r²SCAN predicts that Li2ThGe2 (P4/nmm) has a D_calc of 6.92 g cm⁻³, a signed distance to the hull of all other phases (positive above) of 1 meV/atom, an E_coh of 3.96 eV/atom and a density of states at the Fermi level of 0.16 per eV per atom.
r²SCAN predicts that ordered BeTe0.25S0.75 (Pmn2_1) has a D_calc of 3.31 g cm⁻³, a signed distance to the hull of all other phases (positive above) of 69 meV/atom and an E_coh of 4.25 eV/atom.
r²SCAN+rVV10 predicts that NiNb3F18 (P321) has a D_calc of 4.05 g cm⁻³, a signed distance to the hull of all other phases (positive above) of 27 meV/atom and an E_coh of 4.96 eV/atom.
r²SCAN predicts that CaLaAl3O7 (P2_1) has a D_calc of 3.93 g cm⁻³, a signed distance to the hull of all other phases (positive above) of 10 meV/atom and an E_coh of 6.49 eV/atom.
r²SCAN predicts that Hf7B10N2 (P-6m2) has a D_calc of 11.82 g cm⁻³, a signed distance to the hull of all other phases (positive above) of 21 meV/atom, an E_coh of 7.33 eV/atom and a density of states at the Fermi level of 0.15 per eV per atom.
r²SCAN predicts that MnNi (Imma) has a D_calc of 7.63 g cm⁻³, a signed distance to the hull of all other phases (positive above) of 34 meV/atom, an E_coh of 4.20 eV/atom and a density of states at the Fermi level of 0.36 per eV per atom.
r²SCAN+U gives WTeO6 (R-3) a D_calc of 6.97 g cm⁻³ and a signed distance to the hull of all other phases (positive above) of 19 meV/atom.
r²SCAN predicts that HfAl4C4 (P-6m2) has a D_calc of 5.26 g cm⁻³, a signed distance to the hull of all other phases (positive above) of 96 meV/atom, an E_coh of 6.01 eV/atom and a density of states at the Fermi level of 0.20 per eV per atom.
r²SCAN predicts that KIrO4 (I4_1/a) has a D_calc of 4.81 g cm⁻³, a signed distance to the hull of all other phases (positive above) of 102 meV/atom and an E_coh of 4.15 eV/atom.
r²SCAN gives V5S8 (C2/m) a D_calc of 3.67 g cm⁻³, a signed distance to the hull of all other phases (positive above) of 38 meV/atom, an E_coh of 4.78 eV/atom and a density of states at the Fermi level of 0.28 per eV per atom. Experiment gives it a density of 3.9 g/cm³ (single crystal, F2/m setting, measured density).
r²SCAN+rVV10 predicts that YInTe2 (R-3m) has a D_calc of 5.73 g cm⁻³, a signed distance to the hull of all other phases (positive above) of 19 meV/atom and an E_coh of 4.14 eV/atom.
r²SCAN gives CeTh3O8 (Pmmm) a D_calc of 9.30 g cm⁻³, a signed distance to the hull of all other phases (positive above) of 6 meV/atom and an E_coh of 7.78 eV/atom.
r²SCAN+rVV10 gives PbNb2O6 (C2/c) a D_calc of 6.94 g cm⁻³, a signed distance to the hull of all other phases (positive above) of -25 meV/atom and an E_coh of 6.40 eV/atom. As measured, PbNb2O6 (phase not stated) has a density of 6.6 g/cm³ (298 K).
r²SCAN+U gives ZnV3O8 (C2/m) a D_calc of 3.89 g cm⁻³ and a signed distance to the hull of all other phases (positive above) of 2 meV/atom.
r²SCAN gives ScInI6 (R3) a D_calc of 4.59 g cm⁻³, a signed distance to the hull of all other phases (positive above) of 7 meV/atom and an E_coh of 2.78 eV/atom.
r²SCAN+rVV10 gives AsS (Pbcn) a D_calc of 3.98 g cm⁻³, a signed distance to the hull of all other phases (positive above) of 24 meV/atom and an E_coh of 3.21 eV/atom. In experiments on AsS (realgar, P21/c), the density is 3.591 g/cm³ (298 K, X-ray).
r²SCAN predicts that PdSe (P42/m) has a D_calc of 7.68 g cm⁻³, a signed distance to the hull of all other phases (positive above) of -22 meV/atom, an E_coh of 3.70 eV/atom and a density of states at the Fermi level of 0.05 per eV per atom. When it is measured, the density is 7.8 g/cm³.
r²SCAN+rVV10 gives ordered Li3Rh2Pt4Ge1.5Si1.5 (P4/mmm) a D_calc of 12.42 g cm⁻³, a signed distance to the hull of all other phases (positive above) of 18 meV/atom, an E_coh of 5.23 eV/atom and a density of states at the Fermi level of 0.22 per eV per atom.
r²SCAN gives RbBa2Sr2Ca2H5S4 (I4/mmm) a D_calc of 3.32 g cm⁻³, a signed distance to the hull of all other phases (positive above) of 66 meV/atom and an E_coh of 3.69 eV/atom.
r²SCAN gives Hg4Zr11N10 (P-3m1) a D_calc of 8.96 g cm⁻³, a signed distance to the hull of all other phases (positive above) of 23 meV/atom, an E_coh of 6.06 eV/atom and a density of states at the Fermi level of 0.34 per eV per atom.
r²SCAN gives Sc3Zr4N8 (C2/m) a D_calc of 5.43 g cm⁻³, a signed distance to the hull of all other phases (positive above) of 59 meV/atom, an E_coh of 6.81 eV/atom and a density of states at the Fermi level of 0.13 per eV per atom.
r²SCAN+rVV10 predicts that HgBeTe2 (I-42d) has a D_calc of 6.97 g cm⁻³ and an E_coh of 2.71 eV/atom.
r²SCAN+U predicts that Li2NiO3 (C2/c) has a D_calc of 4.24 g cm⁻³ and a signed distance to the hull of all other phases (positive above) of -43 meV/atom.
r²SCAN predicts that SrCu2(BO3)2 (I-42m) has a D_calc of 4.08 g cm⁻³, a signed distance to the hull of all other phases (positive above) of 35 meV/atom and an E_coh of 5.65 eV/atom. Experiment gives SrCu2(BO3)2 (I-42m) a density of 4.1 g/cm³ (tetragonal).